DFT results

- Y7As3Se6 (P-31m, trigonal): r2SCANh net moment 0.00 μB per atom
- Sc3Hf2B4N3(0001) surface (P63/mmc, hexagonal): r²SCAN surface energy 3.14 J/m²
- ZrPdAgAu(010) surface (Pmn21, orthorhombic): r²SCAN work function 4.39 eV
- Sc6Al4B9 (P3m1, trigonal), neutral vacancy on the aluminum sublattice, Al-rich: r²SCAN defect formation energy -0.33 eV